Calculated properties

formula  space group  case  method  result
hafnium indium carbide MAX phase  -  -  PBEsol+SOC  ħΩ_p 4.0 eV; ⟨v_F²⟩^(1/2) 0.65 ×10⁶ m/s; N_↑(E_F) + N_↓(E_F) 0.25 per eV per atom; Eliashberg coupling constant λ 0.16; transport electron-phonon coupling constant 0.18; phonon energy ħω where cumulative λ_tr(ω) reaches λ_tr/2 17 meV
SrMg5Sb4  P-3m1, no. 164  at 300 K  r²SCAN+rVV10  intragranular κ_lat along the a axis (grain size 100 nm) 1.2 W m⁻¹ K⁻¹; κ_L along b in a single 100 nm grain 1.2 W m⁻¹ K⁻¹; c-axis κ_ph within one 100 nm crystallite 1.1 W m⁻¹ K⁻¹